According to r2SCAN+rVV10, one Mg atom on free-standing pristine monolayer 1H-MoSe2 (where it lands) has a Mg Bader charge of 0.72 e, a Hirshfeld moment on Mg of 0.00 μ_B, a N↑ − N↓ of 0 μ_B and a shortest Mg–Se distance d_min of 2.88 Å.
According to r2SCAN, Mg-for-Ta substitution in amorphous Ru37Ta37N26 (mean of the per-site values) (remark: a learned potential made the glass) has a Mg Bader charge of 1.67 e, a volume assigned to magnesium by Bader partitioning of the charge density of 5.2 Å^3, a local magnetic moment of Mg of 0.0 μ_B and a d_min(Mg–X), X = any neighbouring atom of 2.08 Å.
According to r2SCAN, Mg substituting for W at the (112) coherent twin boundary in W (Im-3m) has a QTAIM charge of Mg in the site adjacent to the fault plane of 1.59 e, a distance between magnesium and its closest atom, for Mg on the site nearest the fault plane of 2.783 Å, a QTAIM charge of Mg at a site remote from the fault of 1.59 e, a Mg nearest-neighbour distance far from the fault plane of 2.786 Å and a relaxation volume at a bulk-like site far from the fault plane of 0.4 Å^3.
At the r2SCAN level, an additional magnesium atom in the amorphous In2O3 matrix (defect charge +2, ensemble average over cells) (remark: a learned potential made the glass) shows a Bader charge of Mg at the start of migration of 1.74 e, a total magnetic moment in the initial state of migration of 0 μ_B, a nearest-neighbour distance of Mg in the initial state of migration of 1.96 Å and a host strain energy at the start of the migration path of 3.37 eV.
According to r2SCAN, interstitial H in MgO (Fm-3m) (charge +1, atom: Mg with 1 H at 1.93 Å and 6 O at 1.97 to 2.29 Å, 1.9 Å from the defect) has a QTAIM atomic charge of Mg in the ground state of 1.66 e and a change in Mg Bader charge relative to the perfect crystal of -0.01 e.
According to r2SCAN, an additional magnesium atom in the amorphous AlN matrix (total cell charge +2, mean over cells of the lowest-energy site) (remark: a learned potential made the glass) has a Mg Bader charge of 1.69 e and a N↑ − N↓ of 0 μ_B.
At the r2SCAN level, an additional magnesium atom in the amorphous Ta2O5 matrix (total cell charge +2, mean over cells of the lowest-energy site) (remark: a learned potential made the glass) shows a Mg Bader charge of 1.78 e and a N↑ − N↓ of 0 μ_B.
At the r2SCAN+rVV10 level, Mg adatom on a free-standing GaS monolayer containing a single top-layer S vacancy (adsorbed state for incidence from below) shows a Mg Bader charge of 1.02 e, a Hirshfeld moment on Mg of 0.72 μ_B, a N↑ − N↓ of 2 μ_B and a shortest Mg–S distance d_min of 2.63 Å.
At the r2SCAN+rVV10 level, single Mg atom on S-deficient freestanding monolayer 1T-ZrS2, one S atom removed from the top surface (relaxed adsorption geometry, approach from above) shows a Mg Bader charge of 1.01 e, a shortest Mg–S distance d_min of 2.49 Å and a shortest Mg–Zr distance d_min of 3.10 Å.
At the r2SCAN level, an additional magnesium atom in the amorphous Ru50Ta50 matrix (seeded in the largest open-volume sites and relaxed, site-averaged) (remark: a learned potential made the glass) shows an electrons lost by Mg at the lowest-barrier hop's transition state (Bader analysis) of 1.54 e, an atoms-in-molecules (AIM) volume of Mg at the saddle of the easiest diffusion jump of 5.4 Å^3, a μ(Mg) at the saddle point, lowest-barrier hop of 0.0 μ_B and a shortest interatomic distance to Mg at the saddle point of the minimum-barrier jump of 2.54 Å.
At the r2SCAN+rVV10 level, one Mg atom on free-standing graphene with a six-atom hole (one ring) whose 6 rim atoms are replaced by N (where it lands) shows a Mg Bader charge of 1.75 e and a shortest Mg–N distance d_min of 2.10 Å.
According to r2SCAN, Mg substituting for Rh at the unstable stacking fault for 1/6[11-2] slip on (111) in Rh (Fm-3m) has a QTAIM charge of Mg in the site adjacent to the fault plane of 1.61 e, a distance between magnesium and its closest atom, for Mg on the site nearest the fault plane of 2.651 Å, a QTAIM charge of Mg at a site remote from the fault of 1.61 e, a Mg nearest-neighbour distance far from the fault plane of 2.696 Å and a relaxation volume at a bulk-like site far from the fault plane of 1.5 Å^3.
At the r2SCAN level, magnesium diffusing by the vacancy mechanism in WSi2 (I4/mmm) (substitutional on the Si site, paired with V_Si) shows a Bader charge on Mg at the saddle point of 1.58 e, a Mg magnetic moment at the saddle point of 0.0 μ_B, a relaxation volume at the saddle point of 4.5 Å^3, a nearest magnesium-silicon distance at the transition state of 2.57 Å and a nearest magnesium-tungsten distance at the transition state of 2.68 Å.
At the r2SCAN+rVV10 level, Mg adatom on free-standing 1H-WSe2 monolayer with a W monovacancy (relaxed adsorption geometry, approach from above) shows a Mg Bader charge of 1.67 e, a Hirshfeld moment on Mg of 0.04 μ_B, a N↑ − N↓ of 2 μ_B and a shortest Mg–Se distance d_min of 2.60 Å.
At the r2SCAN on r2SCAN+rVV10 geometries level, a Mg atom (bonded to 3 C, and to 3 O of the surface) of intact adsorbed MgCp2 on clean α-Al2O3(0001) surface (adsorption density 0.73 nm⁻²) (remark: partly dissociated, with a bond stretched by over 18%) shows an atoms-in-molecules (AIM) charge on Mg in the ground state of 1.67 e, a Bader charge on Mg in the core-hole state, including the charge of the hole of 2.10 e and an increase in the adsorbate's Bader electron population with the core hole (an overestimate of the charge transfer) of 0.19.
According to r2SCAN (VASP), Ga-site Mg at the (111) ISF in GaP (F-43m) (in the q = -1 charge state) has a QTAIM charge of Mg in the site adjacent to the fault plane of 1.6 e, a distance from Mg on the site closest to the fault plane to its nearest P neighbor of 2.469 Å, an off-center displacement of Mg at the site closest to the fault plane of 0.01 Å, a QTAIM charge of Mg at a site remote from the fault of 1.6 e, a d_min(Mg–P) far from the fault of 2.461 Å and an off-center displacement of Mg far from the fault of 0.01 Å.
At the r2SCAN level, Mg migration by the vacancy mechanism in WC (P-6m2) (on W's site, paired with a vacancy of W) shows a Bader charge of Mg in the lowest-energy configuration of 1.67 e, a Mg magnetic moment in the lowest-energy configuration of 0.0 μ_B, a relaxation volume Ω_rel of the lowest-energy state of -0.8 Å^3, a minimum Mg-C distance in the ground state of 2.23 Å and a minimum Mg-W distance in the ground state of 2.80 Å.
At the r2SCAN+rVV10 level, one Mg atom on free-standing monolayer h-BN with a four-atom hole (one N and its three neighbours) (where it lands) shows a Mg Bader charge of 1.76 e, a Hirshfeld moment on Mg of 0.00 μ_B, a N↑ − N↓ of 4 μ_B and a shortest Mg–N distance d_min of 2.15 Å.
According to r2SCAN, Mg on Ru's site at the coherent twin boundary on (111) in Ru (Fm-3m) has a QTAIM charge of Mg in the site adjacent to the fault plane of 1.59 e, a distance between magnesium and its closest atom, for Mg on the site nearest the fault plane of 2.695 Å, a QTAIM charge of Mg at a site remote from the fault of 1.59 e, a Mg nearest-neighbour distance far from the fault plane of 2.743 Å and a relaxation volume at a bulk-like site far from the fault plane of 3.4 Å^3.
At the r2SCAN on r2SCAN+rVV10 geometries level, a Mg atom (in C5H5Mg; bonded to 5 C, and to O of the surface) of reacted MgCp2 (split into C5H5Mg (on O) and C5H5 (on Si)) on dehydrated a-SiO2 surface carrying free OH groups (1.4 per nm²) alongside strained, exposed Si atoms (adsorption density 0.69 nm⁻²) (remark: one small patch, and a learned potential made the glass; the surface is metastable, as it has a lower form; other products may be lower) shows an atoms-in-molecules (AIM) charge on Mg in the ground state of 1.67 e, a Bader charge on Mg in the core-hole state, including the charge of the hole of 2.15 e and an increase in the adsorbate's Bader electron population with the core hole (an overestimate of the charge transfer) of 0.16.
At the r2SCAN level, Mg substituting for Mo at the unstable stacking fault for 1/2[1-11] slip on (110) in Mo (Im-3m) shows a QTAIM charge of Mg in the site adjacent to the fault plane of 1.55 e, a distance between magnesium and its closest atom, for Mg on the site nearest the fault plane of 2.764 Å, a QTAIM charge of Mg at a site remote from the fault of 1.56 e, a Mg nearest-neighbour distance far from the fault plane of 2.778 Å and a relaxation volume at a bulk-like site far from the fault plane of 0.8 Å^3.
At the r2SCAN level, Mg on Al's site next to a vacancy of N in wurtzite AlN (P63mc) (charge 0, atom: Mg with 3 N at 2.01 to 2.03 Å, part of the defect) (remark: the vacancy's electrons may be shared out unevenly) shows a QTAIM atomic charge of Mg in the ground state of 1.58 e.
According to r2SCAN, the Mg_{Zn}-O_{i} complex in InGaZnO4 (P2/m) (Ga and Zn ordered in rows, charge -2, atom: Mg with 6 O at 2.00 to 2.22 Å, part of the defect) has a QTAIM atomic charge of Mg in the ground state of 1.69 e.
According to r2SCAN (VASP), Mg on In's site at the coherent twin boundary on (111) in InP (F-43m) (a rotation twin, charge -1) has a QTAIM charge of Mg in the site adjacent to the fault plane of 1.6 e, a distance from Mg on the site closest to the fault plane to its nearest P neighbor of 2.530 Å, an off-center displacement of Mg at the site closest to the fault plane of 0.01 Å, a QTAIM charge of Mg at a site remote from the fault of 1.6 e, a d_min(Mg–P) far from the fault of 2.526 Å and an off-center displacement of Mg far from the fault of 0.00 Å.
According to r2SCAN, magnesium hopping between interstitial positions in TaSi2 (P6222) has a Bader charge on Mg at the saddle point of 1.53 e, a Mg magnetic moment at the saddle point of 0.0 μ_B, a relaxation volume at the saddle point of 21.6 Å^3, a nearest magnesium-silicon distance at the transition state of 2.31 Å and a nearest magnesium-tantalum distance at the transition state of 2.58 Å.
At the r2SCAN level, Mg migration by the vacancy mechanism in NiAl (Pm-3m) (on Al's site, paired with a vacancy of Al) shows a Bader charge of Mg in the lowest-energy configuration of 1.59 e, a Mg magnetic moment in the lowest-energy configuration of 0.0 μ_B, a relaxation volume Ω_rel of the lowest-energy state of -3.3 Å^3, a minimum Mg-Ni distance in the ground state of 2.55 Å and a minimum Mg-Al distance in the ground state of 2.80 Å.
According to r2SCAN, Mg_In at the (110) APB in InAs (F-43m) (with an in-plane translation away from the ideal structure, q = -1) has a QTAIM charge of Mg in the site adjacent to the fault plane of 1.55 e, a distance between magnesium and its closest atom, for Mg on the site nearest the fault plane of 2.579 Å, a QTAIM charge of Mg at a site remote from the fault of 1.59 e and a Mg nearest-neighbour distance far from the fault plane of 2.599 Å.
According to r2SCAN, an extra Mg atom in organosilicate glass (SiCOH) with one methyl group to each Si (defect charge +2, ensemble average over cells) (remark: the glass is a bond-switching model) has a Bader charge of Mg at the start of migration of 1.78 e, a total magnetic moment in the initial state of migration of 0 μ_B, a nearest-neighbour distance of Mg in the initial state of migration of 2.02 Å and a host strain energy at the start of the migration path of 2.01 eV.
At the r2SCAN level, an additional magnesium atom in the amorphous TiSi matrix (seeded in the largest open-volume sites and relaxed, site-averaged) (remark: a learned potential made the glass) shows a Bader effective charge of Mg at its stable site, positive for electron loss of 1.53 e, a volume of the Bader basin of Mg at its resting site of 5.7 Å^3, a magnetic moment on Mg at its relaxed site of 0.0 μ_B and an equilibrium distance between Mg and the closest atom of 2.55 Å.
According to r2SCAN, Mg_{Ni} in NiSi (Pnma) has a net Bader charge of magnesium of 1.59 e, a magnetic moment on the Mg atom of 0.0 μ_B, a relaxation volume of 10.3 Å^3, a closest Mg-Si contact of 2.45 Å and a closest Mg-Ni contact of 2.58 Å.
According to r2SCAN, Mg_{Si} in CoSi2 (Fm-3m) has a net Bader charge of magnesium of 1.59 e, a magnetic moment on the Mg atom of 0.0 μ_B, a relaxation volume of 6.7 Å^3, a closest Mg-Co contact of 2.41 Å and a closest Mg-Si contact of 2.70 Å.